Calculations on a (0 1 0) slab of Hg3SeTe2 (Imm2) (t_film = 13.6 Å) with DFT (r2SCAN) yield a mean distance to the nearest neighbour of 2.719 Å, a distance between the film's outermost nuclei of 11.83 Å and a shortest distance between two atoms of 2.615 Å.

With vdW-DF3-opt1, we obtain for MgCd2ZnSe4 (P3m1) an electron effective mass of 0.09 m_e.

With SOGGA, we obtain for Mg2OsRuO8 (P2) a magnetic moment of 0.14 μB/atom.

With mBJ, we obtain for Cd6SeTe5 (P3m1) a calculated widest gap near the Fermi level of 1.537 eV and a calculated gap between filled and empty levels of 1.537 eV.

With r2SCAN+rVV10, we obtain for neutral V_Cu in thallium copper hafnium selenide Tl2Cu2HfSe4 (C2/m) (vs. pure elements, 27 atoms/cell) (remark: doubtful: it includes the strain energy of another functional's geometry) a formation energy of 0.54 eV.

With r2SCAN+SOC, we obtain for a (11-20) slab of intermetallic ZrAuGa (P63mc) (t_film = 4.4 Å) (remark: doubtful: it includes the strain energy of another functional's geometry) a surface energy of 1.64 J/m2.

Calculations on a (1 0 0) slab of NaAgN2O4 (Fdd2) (t_film = 5.8 Å) with DFT (r2SCAN) (remark: doubtful: the cells may differ in a second way, such as a distortion that only some of them made, so their differences needn't come from the stated change) yield an ionization potential of 6.10 eV.

With DFT-LDA, we obtain for a (100) film of iridium(IV) oxide (around 9 Å in thickness) a work function of 6.53 eV.

Calculations on neutral V_In (site 1 of 4) in indium gallium aluminum antimonide In4GaAlSb6 (P3m1) (calculated in a cell of 36 atoms) with hybrid DFT (HSE06) yield a calculated gap between filled and empty levels of 0.000 eV.

With hybrid DFT (HSE06), we obtain for a neutral Ni vacancy (next to 8 Al and 6 Ni) in Ni3CuAl2 (P4/mmm) (24-atom cell, from the pure elements) (remark: doubtful: it includes the strain energy of another functional's geometry) a formation energy of 1.36 eV.

With rVV10, we obtain for In2Sb2TeS5 (Cm) a volume of 26.2 Å³/atom.

Calculations on I_Te in Y4As3Te (P63/mmc) (1 of 6 replaced) with DFT (r2SCAN) yield a lattice constant a of 4.164 Å, a lattice constant c of 27.59 Å, a mean distance from the doped site to its 6 nearest neighbours of 3.252 Å and a change in volume per atom of 0.122 %.